DFT results

We ran PBEsol on HSE06 geometries on Al on Zr's site next to N on O's site in monoclinic ZrO2 [P21/c] (charge -1, spin 1/2, on the O site with 3 Zr at a mean 2.09 Å, about C1 symmetry, nucleus: Zr with 6 O at 2.04 to 2.29 Å and 1 N at 2.20 Å, 2.2 Å from the atom with the most spin) (remark: this charge is never the stable one) and found that its quadrupole interaction constant eQV_zz/h for zirconium-91 is -23.0 MHz and its Voronoi spin population of the atom is 0.003 electrons.
We ran r2SCAN on HSE06 geometries on carbon on the oxygen site paired with tungsten on the hafnium site (C_{O}–W_{Hf}) in HZO (HfZrO₄) [#7] (polar orthorhombic phase, Hf and Zr in alternate (001) planes, charge +1, spin 1/2, on the O site with 2 Hf and 1 Zr at a mean 2.11 Å, about C1 symmetry, nucleus: Zr with 6 O at 2.03 to 2.26 Å and 1 C at 2.36 Å, 2.36 Å from the atom with the most spin) (remark: not checked against measurements; this charge is never the stable one) and found that its quadrupole interaction constant eQV_zz/h for zirconium-91 is -28.0 MHz.